Calculated properties

Crystal; Symmetry; Theory; Spread in the absorption edge across light polarizations [eV]; IPA optical dielectric constant; Theoretical maximum solar cell efficiency for a film 500 nm thick [%]; Linear absorption coefficient at a wavelength of 589 nm [per μm]
KNbO₂; P6₃/mmc, hexagonal; r²SCAN with independent particles and HSE06's gap; 0.98; 7.35; 13.2; 0.00
K₃Cu₃SeS₂; Cmcm, orthorhombic; r²SCAN+rVV10 with independent particles and HSE06's gap; 2.35; 5.34; 29.3; 4.97